DFT results

Q: What does HSE06@PBE give for ZnCaSeTe (space group No. 156)?
A: The calculated bandgap energy is 2.29 eV.

Task: estimate the DFT-r2SCAN result for PtMgO₂ (space group No. 166).
Answer: density of states N(E) averaged over approximately EF ± 0.2 eV 1.207 states/eV per atom and mean Fermi speed 1.683 10⁵ m/s